First-principles data

Crystal, Symmetry, System, Functional, Result, measured
Mg5NiO6, C2/m, -, DFT-r2SCAN, a-axis lattice constant 5.130 angstrom; unit cell dimension b 8.885 angstrom; cell length c 5.128 angstrom, -
ScCo₃B₂, "P6/mmm, No. 191", -, DFT-r2SCAN, a-axis lattice constant 4.886 angstrom; cell length c 2.913 angstrom, a = 4.864 Å (298 K)
Cs₂NaLuAt₆, "Fm3̄m, No. 225", -, DFT-r2SCAN, a-axis lattice constant 12.52 angstrom, -
In₃AlP₃As, "Amm2, No. 38", -, DFT-r2SCAN, a-axis lattice constant 4.129 angstrom; unit cell dimension b 8.265 angstrom; cell length c 11.70 angstrom; density ρ 4.487 g/cm³; avg. NN distance rNN 2.491 angstrom; average nearest-neighbor distance around P (CN = 4) 2.519 angstrom, -
Hf₃Fe₈Sn, "Cm, No. 8", -, DFT-PBEsol, a-axis lattice constant 8.425 angstrom; unit cell dimension b 4.865 angstrom; cell length c 8.419 angstrom, -
Sr₅Si₄, -, "slab cut parallel to the (010) plane, with a thickness of about 7 Å", DFT-PBEsol, a-axis lattice constant 10.29 angstrom; unit cell dimension b 11.21 angstrom; avg. NN distance rNN 2.844 angstrom; distance between the outermost atomic planes 5.181 angstrom, -
In₃Ga₃P₅As, "Pm, No. 6", "Sn atom occupying a Ga lattice site (site 1 of 3), on 1 of 6 sublattice sites", DFT-r2SCAN, a-axis lattice constant 7.098 angstrom; unit cell dimension b 4.078 angstrom; cell length c 9.960 angstrom; average nearest-neighbor distance at the 4-coordinate dopant site 2.601 angstrom; relative change in volume per atom 2.828 %, -
MgCd3Te4, Pm, -, DFT-r2SCAN, a-axis lattice constant 7.562 angstrom; unit cell dimension b 4.620 angstrom; cell length c 7.992 angstrom, -
Y8ZnAl2, P-1, "Sr substituting for Y (next to 2 Al, 10 Y and 1 Zn), 1 in 24", DFT-r2SCAN, a-axis lattice constant 5.099 angstrom; unit cell dimension b 6.770 angstrom; cell length c 9.628 angstrom; average nearest-neighbor distance at the 13-coordinate dopant site 3.618 angstrom; relative change in volume per atom 1.353 %, -
In4N3As, Cm, -, DFT-r2SCAN, a-axis lattice constant 13.78 angstrom; unit cell dimension b 3.705 angstrom; cell length c 6.462 angstrom, -
Ti₂CoCu, "Fm3̄m, No. 225", -, DFT-r2SCAN, a-axis lattice constant 6.003 angstrom; density ρ 6.702 g/cm³; avg. NN distance rNN 2.599 angstrom; minimum distance between any two atoms 2.599 angstrom, -
LiAuP₂, "Cc, No. 9", -, DFT-r2SCAN, a-axis lattice constant 6.394 angstrom; unit cell dimension b 9.738 angstrom; cell length c 5.435 angstrom, -